NiSnO3 (R-3) by r2SCAN+U → free path beyond which half of the heat is carried at 300 K by the Boltzmann equation in r2SCAN+U 108.3 nm, share of the heat-carrying phonons' scattering that is by four-phonon collisions at 300 K by the Boltzmann equation in r2SCAN+U 3.0 %
triclinic CuTiO₃ (P1̄) by r2SCAN+U → free path beyond which half of the heat is carried at 300 K by the Boltzmann equation in r2SCAN+U 46.0 nm, share of the heat-carrying phonons' scattering that is by four-phonon collisions at 300 K by the Boltzmann equation in r2SCAN+U 11.3 %
monoclinic CuGeO₃ (P2₁/c) by r2SCAN+U → free path beyond which half of the heat is carried at 300 K by the Boltzmann equation in r2SCAN+U 50.3 nm, share of the heat-carrying phonons' scattering that is by four-phonon collisions at 300 K by the Boltzmann equation in r2SCAN+U 6.0 %
MgNiMnF6 (Pna21) by r2SCAN+U → free path beyond which half of the heat is carried at 300 K by the Boltzmann equation in r2SCAN+U 32.6 nm, share of the heat-carrying phonons' scattering that is by four-phonon collisions at 300 K by the Boltzmann equation in r2SCAN+U 5.6 %
Bi2CuO4 (P4/ncc) by r2SCAN+U → free path beyond which half of the heat is carried at 300 K by the Boltzmann equation in r2SCAN+U 54.8 nm, share of the heat-carrying phonons' scattering that is by four-phonon collisions at 300 K by the Boltzmann equation in r2SCAN+U 7.0 %
FeAlTiO5 (Cmc21) by r2SCAN+U → free path beyond which half of the heat is carried at 300 K by the Boltzmann equation in r2SCAN+U 86.2 nm, share of the heat-carrying phonons' scattering that is by four-phonon collisions at 300 K by the Boltzmann equation in r2SCAN+U 7.2 %, ratio of the lattice thermal conductivity to the linear expansion at 300 K in r2SCAN+U 1.92 MW/m
Y6Cu11O24 (P-1) by r2SCAN+U → free path beyond which half of the heat is carried at 300 K by the Boltzmann equation in r2SCAN+U 88.6 nm, share of the heat-carrying phonons' scattering that is by four-phonon collisions at 300 K by the Boltzmann equation in r2SCAN+U 2.9 %, rise in the lattice thermal conductivity in r2SCAN+U at 300 K with one isotope of each element 0.5 %
trigonal Sr₃LaAgMn₂O₉ (P3) by r2SCAN+U → free path beyond which half of the heat is carried at 300 K by the Boltzmann equation in r2SCAN+U 26.6 nm, share of the heat-carrying phonons' scattering that is by four-phonon collisions at 300 K by the Boltzmann equation in r2SCAN+U 7.4 %